First-principles data

r2SCAN+rVV10 predicts that one N2 molecule in hydrogenated amorphous silicon carbide (SiC:H) with 42% H (modelled as Si40C44H60) (at one cell's bottleneck, in a ring of 9 Si and 9 C atoms, centred 1.45 Å from the nearest atom of the undisturbed glass, closest contact N to H 1.95 Å) (remark: the glass is a bond-switching model) has a length of the activated jump of 8.4 Å, a maximum net displacement of a glass atom in the jump over the barrier of 0.2 Å, a hopping barrier for that one jump from its shallower minimum, using coarser settings of 1.89 eV and an activation energy for that single hop out of the deeper well (coarser computational settings) of 2.03 eV.

optB88-vdW//r2SCAN+rVV10 predicts that the reaction [C2H3O2]* + Hf(NMe2)4 → NMe2* + [C2H3O2]Hf(NMe2)3 (Hf(NMe2)4 = tetrakis(dimethylamido)hafnium) at a full inhibitor layer of acetic acid (bound by AcOH + OH* → C2H3O2* + H2O; 3.4 per nm²) on a-WO3 with 4.1 OH/nm² (W native oxide model) (slab cell with a surface area of 1.46 nm²) (remark: not checked against measurements; may be too low, as electrons probably enter the slab's coarsely sampled conduction band; one patch of a glass that a learned potential made) has an energy of the adsorbed products relative to the separated reactants of -2.21 eV and an overall energy change of reaction from isolated reactants to isolated products of -0.89 eV.

HSE06 on r2SCAN geometries predicts that a Ga atom (bonded to 4 O; 3.65 Å from the defect) at an O vacancy (charge +2; the missing O was bonded to 1 Ga and 2 Zn; nearest metals Zn at 2.1 Å, Ga at 2.5 Å, Zn at 2.5 Å, Ga at 2.6 Å and Ga at 3.7 Å) in amorphous gallium-zinc oxide (1:2 Ga:Zn) (remark: such values missed their lab check; a learned potential made the glass) has a C_Q(⁷¹Ga) of 14.1 MHz.

r2SCAN ΔSCF on r2SCAN+rVV10 geometries gives an F atom (in C4F6; bonded to C; F-C 1.29 Å; one of 2 alike) of reacted octafluorocyclobutane (split into C4F6 (on Ta) and 2 × F (on Ta)) on clean cubic TaN(100) in a distorted geometry (adsorbate coverage of 0.65 per nm²) (remark: its lab check passed, but had no case like this; the thin slab distorts; the surface is metastable, as it has a lower form; the slab is probably too thin, so it may be 0.4 eV off; other products may be lower) a F 1s core-level binding energy relative to EF (calibrated against one experimental peak) of 689.24 eV.

ωB97M-V/SMD//B3LYP-D4 predicts that the rupture of the Si–N linkage upon HF2⁻ attack on Si(NHSiH3)(NH2)2–NHSiH3 (a molecular model of silicon nitride) in aqueous media (associative attack at 1 molar etchant, with 3 more water molecules included explicitly) (remark: this method missed its lab check) has a ΔEel(separated reactants → reactant complex) of -48.8 kJ/mol, an electronic energy of TS1 (Si–F bond formation) relative to the isolated reactants of -46.8 kJ/mol, a relative electronic energy of the first intermediate (adduct, separated reactants = 0) of -111.1 kJ/mol, an electronic energy change from the isolated reactants to transition state 2 (2 transfers of hydrogen) of -31.1 kJ/mol, a relative electronic energy of the second intermediate (adduct, separated reactants set to zero) of -41.9 kJ/mol and an Eel(INT3, adduct) − Eel(separated reactants) of -38.1 kJ/mol.

HISS predicts that O vacancy in the vicinity of the a-In2O3/a-HfO2 interface (1.6 Å into the amorphous In2O3 from interface 2, total charge 0, reaction: the O vacancy + H2 → 2 H on its cations) (remark: one path at one site in one model; may include a change elsewhere in the stack; not checked against measurements) has an Ea,rev of 1.08 eV.

B2GP-PLYP-D3(BJ)//ωB97X-D3(BJ) predicts that the gas-phase dissociative electron attachment e⁻ + HiPr-amd → (CH3)2CHNHC(CH3)NC(CH3)2⁻ + H (parent molecule: N,N'-diisopropylacetamidine) (remark: not checked against measurements) has an Eth (thermochemical, 0 K) of 3.59 eV.

ωB97X-D3(BJ) gives gaseous MnI(CO) (name: carbonyliodomanganese) a net atomic charge of manganese in the Hirshfeld scheme of 0.34 e, a net atomic charge of iodine in the Hirshfeld scheme of -0.27 e, a Hirshfeld fragment charge of CO of -0.07 e, a Mn Hirshfeld spin population of 4.18, an I Hirshfeld spin population of 0.07 and a Hirshfeld ρs(CO ligand) of -0.26.